DFT results

Formula	Space group	System	Method	Mean atomic volume [Å3/atom]
Al2CoPt	P21	under uniaxial strain of +0.75% in the [100] direction	DFT-PBEsol	13.3